r2SCAN+rVV10 gives MoO2Cl2 adsorbed on a full inhibitor layer of bis(dimethylamino)dimethylsilane (bound by SiMe2(NMe2)2 → SiC4H12N* + C2H6N*; 1.3 per nm²), less one molecule per cell, on clean W(110) (1.48 nm² cell) (remark: not checked against measurements) a molecular adsorption energy (negative if bound) of -4.54 eV.
rev-vdW-DF2//r2SCAN+rVV10 predicts that HfCl4 adsorbed on a full inhibitor layer of trimethoxy(propyl)silane (bound by Si(nPr)(OMe)3 → SiC6H15O3* + ½ H2; 1.9 per nm²) on clean Ru(0001) (1.57 nm² cell) (remark: not checked against measurements) has a molecular adsorption energy (negative if bound) of -0.76 eV.
optB88-vdW//r2SCAN+rVV10 gives HfCl4 adsorbed on a full inhibitor layer of bis(dimethylamino)dimethylsilane (bound by SiMe2(NMe2)2 + H* → SiC4H12N* + C2H7N; 2.1 per nm²), less one molecule per cell, on amorphous SiO₂ surface with an OH density of 4.1 nm⁻² (1.45 nm² cell) (remark: not checked against measurements; one patch of a glass that a learned potential made; the reference layer relaxed to a lower form; the slab has a lower form) a molecular adsorption energy (negative if bound) of -1.07 eV.
HSE06-D3(BJ)//r2SCAN+rVV10 gives dichlorodimethylsilane adsorbed on amorphous Si₃N₄, surface groups: 4.3 NH₂/nm² + 4.3 NH/nm² (1.16 nm² cell) (remark: not checked against measurements; one patch of a glass that a learned potential made; the slab has a lower form) a molecular adsorption energy (negative if bound) of -0.78 eV.
r2SCAN+rVV10 predicts that MoCl5 adsorbed on a full inhibitor layer of phenol (bound by phenol + OH* → C6H5O* + H2O; 3.6 per nm²), less one molecule per cell, on amorphous Al₂O₃ surface with an OH density of 7.2 nm⁻² (1.11 nm² cell) (remark: not checked against measurements; one patch of a glass that a learned potential made; the slab has a lower form) has a molecular adsorption energy (negative if bound) of -1.30 eV.
r2SCAN+rVV10 gives (1-ethyl-1,4-cyclohexadiene)(ethylbenzene)ruthenium adsorbed on a full inhibitor layer of acetic acid (bound by AcOH → C2H3O2* + ½ H2; 5.6 per nm²), less one molecule per cell, on clean (100)-oriented TiN surface (1.78 nm² cell) (remark: not checked against measurements) a molecular adsorption energy (negative if bound) of -1.15 eV.
HSE06-D3(BJ)//r2SCAN+rVV10 gives HfCl4 adsorbed on bare noncrystalline HfO₂ (1.19 nm² cell) (remark: not checked against measurements; one patch of a glass that a learned potential made; the adsorbed molecule has a nearly broken bond) a molecular adsorption energy (negative if bound) of -3.98 eV.